Formula	Space group	Theory	Calculated Eg^dir [eV]
trigonal Hf3SSe5	P3m1	DSH	2.202
Na2PdH6	Fm-3m	DFT-LDA	3.437